Calculated properties

formula  symmetry  system  method  remark  p-orbital spin population in the atom's PAW sphere [electrons]
Si2N2O  Cmc2_1, no. 36  titanium replacing silicon, charge -1, spin 1/2, about C1 symmetry, nucleus: O with 1 Si at 1.59 Å and 1 Ti at 1.84 Å, 1.84 Å from the atom with the most spin  hybrid DFT (HSE06)  -  -0.005
monoclinic HfO2  -  nitrogen–silicon defect pair (N_O–Si_Hf), charge 0, spin 1/2, on the O site with 4 Hf at a mean 2.20 Å, about C1 symmetry, nucleus: N with 1 Si at 1.77 Å and 3 Hf at 2.38 to 2.78 Å, part of the defect and with the most spin  hybrid DFT (HSE06)  this charge is never the stable one  0.497
hafnon (HfSiO4)  -  vacancy–hydrogen defect pair (V_O–H_i), charge -2, spin 1/2, about C1 symmetry, nucleus: O with 1 Si at 1.62 Å and 2 Hf at 2.17 to 2.19 Å, 3.7 Å from the atom with the most spin  hybrid DFT (HSE06)  -  0.009
α-quartz SiO2  P3221  Cu on Si's site, charge -2, spin 1/2, about C2 symmetry, nucleus: O with 1 Si at 1.55 Å and 1 Cu at 1.87 Å, 1.87 Å from the atom with the most spin, mean of 2 alike  hybrid DFT (HSE06)  -  0.035
α-Al2O3  R-3c  Zn on Al's site, charge +1, spin 1, about C3 symmetry, nucleus: O with 4 Al at 1.86 to 1.99 Å, 3.81 Å from the atom with the most spin, mean of 3 alike  hybrid DFT (HSE06)  -  0.018
β-Si3N4  P6_3/m, no. 176  phosphorus replacing silicon, charge -2, spin 1/2, about C1 symmetry, nucleus: N with 3 Si at 1.72 to 1.75 Å, 3.04 Å from the atom with the most spin  hybrid DFT (HSE06)  this charge is never the stable one  0.019
β-Ga2O3  C2/m  Ni on Ga's site, charge 0, spin 1/2, on the Ga site with 6 O at a mean 2.00 Å, about C1 symmetry, nucleus: O with 3 Ga at 1.85 to 2.03 Å and 1 Ni at 2.12 Å, 2.12 Å from the atom with the most spin  hybrid DFT (HSE06)  -  0.060
4H-SiC  P63mc  As on Si's site next to O on C's site, 4H polytype, charge +2, spin 1/2, on the hexagonal site of C and the quasi-cubic site of Si, about Cs symmetry, nucleus: O with 3 Si at 1.84 to 1.85 Å, part of the defect, 2.56 Å from the atom with the most spin  hybrid DFT (HSE06)  -  0.067
ZnGaInO4  P2/m, no. 10  phosphorus replacing oxygen, Ga and Zn ordered in rows, charge +2, spin 1/2, on the O site with 2 Ga and 2 Zn at a mean 2.03 Å, about C1 symmetry, nucleus: O with 1 Ga at 1.96 Å and 3 In at 2.18 to 2.33 Å, 2.77 Å from the atom with the most spin  hybrid DFT (HSE06)  this charge is never the stable one  0.030
HfZrO4  Pc  Fe on Hf's site, polar orthorhombic phase, Hf and Zr in alternate (001) planes, charge -1, spin 5/2, about C1 symmetry, nucleus: O with 1 Fe at 1.97 Å, 1 Hf at 2.14 Å and 1 Zr at 2.14 Å, 1.97 Å from the atom with the most spin  hybrid DFT (HSE06)  -  0.113
rutile TiO2  -  gallium replacing titanium, charge 0, spin 1/2, about C1 symmetry, nucleus: O with 3 Ti at 1.92 to 2.01 Å, 2.74 Å from the atom with the most spin, mean of 2 alike  hybrid DFT (HSE06)  -  0.016
AlN  -  silicon replacing aluminum, charge 0, spin 1/2, about Cs symmetry, nucleus: N with 4 Al at 1.87 to 1.88 Å, 3.52 Å from the atom with the most spin  hybrid DFT (HSE06)  this charge is never the stable one  0.014
ZnO  -  copper–vacancy defect pair (Cu_Zn–V_Zn), charge -1, spin 1, about Cs symmetry, nucleus: O with 1 Cu at 1.93 Å and 3 Zn at 1.96 to 2.00 Å, 1.93 Å from the atom with the most spin  hybrid DFT (HSE06)  -  0.075
monoclinic ZrO2  P2_1/c, no. 14  iron replacing zirconium, charge -1, spin 5/2, about C1 symmetry, nucleus: O with 3 Zr at 2.14 to 2.30 Å and 1 Fe at 2.17 Å, 2.17 Å from the atom with the most spin  hybrid DFT (HSE06)  -  0.055
hexagonal GeO2  -  vacancy–vacancy defect pair (V_O–V_O), charge -1, spin 1/2, about C2 symmetry, nucleus: O with 2 Ge at 1.73 to 1.75 Å, 3.57 Å from the atom with the most spin, mean of 2 alike  hybrid DFT (HSE06)  -  0.001